{"compound": "Rb₂LiInCl₆", "space_group": "No. 166", "method": "PBEsol", "formation energy [eV per atom]": -1.68}
{"compound": "InGaBi₂ (001)", "space_group": "No. 115", "system": "4.7 Å thin film", "method": "PET-OMat-S (machine-learned potential)", "surface energy [J/m²]": 0.17}
{"compound": "willemite-II Si3N4", "space_group": "I-43d", "system": "neutral N vacancy, 28-atom cell", "method": "PBE", "net spin moment of the cell [μB]": 1, "largest spin moment on one atom [μB]": 0.105}
{"compound": "wurtzite boron monophosphide (10-10)", "space_group": "No. 186", "system": "11.0 Å thin film", "method": "PBE", "theoretical band gap [eV]": 0.61, "experiment": "bulk BP (adamantine, F-43m): band gap 2.0 eV (300 K)"}